Computed values

Task: estimate the HISS result for Ga substituting for Zn in Sc3ZnAl2 (P4/mmm) (1 in 4).
Answer: density of states within about 0.4 eV of the Fermi level 0.371 states/eV per atom

Q: What does HISS give for a neutral Pd monovacancy (site 6 of 7) in In5Pd11 (P2/m, #10) (32-atom cell)?
A: The density of states within about 0.4 eV of the Fermi level is 0.206 states/eV per atom.

Task: estimate the vdW-DF-cx result for a neutral Ge vacancy (4-fold site) in La2Rh4AlGe3 (P-4m2) (30-atom cell).
Answer: density of states within about 0.4 eV of the Fermi level 0.534 states/eV per atom

Task: estimate the r2SCAN meta-GGA result for a (100) slab of GeS2 (germanium disulphide) (Fdd2, #43) (11.9 Å film) (remark: doubtful: the cells may differ in a second way, such as a distortion that only some of them made, so their differences needn't come from the stated change).
Answer: electron affinity 4.38 eV

Task: estimate the MACE-MPA-0 (machine-learned potential) result for the (100) NiYSiN surface (P4/nmm, #129) (5.4 Å film).
Answer: surface energy 1.65 J/m²

Task: estimate the r2SCAN meta-GGA result for L12 AuAg3.
Answer: volume 17.4 Å³ per atom

Task: estimate the r2SCAN+rVV10 result for PtKRbTe2 (Imm2, #44) (remark: doubtful: it includes the strain energy of another functional's geometry).
Answer: formation energy -0.94 eV per atom

Q: What does HSE06 hybrid DFT give for AuNb3Ta2 (Cmmm, #65)?
A: The volume is 17.7 Å³ per atom.

Q: What does HSE06 hybrid DFT give for a thin film exposing the (100) face of BiPd2Ca2 (about 8 Å thick (on the ordered crystal's own axes), with Ba for the outermost Ca) (remark: doubtful)?
A: The density of states within about 0.2 eV of the Fermi level is 0.291 states/eV per atom.

Q: What does HISS give for the (010) AlGa2B2As5 surface (Cm, #8) (7.4 Å film)?
A: The electron affinity is 4.05 eV.

Task: estimate the TPSSh result for a neutral Te vacancy (site 1 of 2) in In3GaTe2Se2 (R3m) (32-atom cell).
Answer: calculated widest gap near the Fermi level 0.686 eV and calculated gap between filled and empty levels 0.686 eV

Q: What does DFT-LDA give for Nb2PtS4Se2 (C2/m, #12)?
A: The density of states within about 0.2 eV of the Fermi level is 0.191 states/eV per atom.

Q: What does HSE06 hybrid DFT give for the (11-20) CdSr2O3 surface (P-3m1, #164) (10.6 Å film)?
A: The electron affinity is 1.61 eV.

Q: What does r2SCAN meta-GGA give for the (11-20) surface of CaAu2AgAl2 (P-3m1) (4.4 Å film) (remark: doubtful)?
A: The density of states within about 0.2 eV of the Fermi level is 0.636 states/eV per atom.

Q: What does r2SCAN meta-GGA give for the (111) L12 InPt3 surface (Pm-3m, #221) (11.5 Å film)?
A: The work function is 4.89 eV.

Task: estimate the HSE06 hybrid DFT result for a neutral Cu monovacancy (next to 7 Au, 4 Cu and 1 Pt) in Cu6Au5Pt (Immm, #71) (36-atom cell).
Answer: density of states within about 0.4 eV of the Fermi level 0.196 states/eV per atom